Computed values

When rhombohedral Ti2NbN (R-3m) is calculated with r²SCAN, the nearest neighbours (Ti–N) is 2.08 Å and the nearest neighbours (Nb–Nb) is 2.96 Å.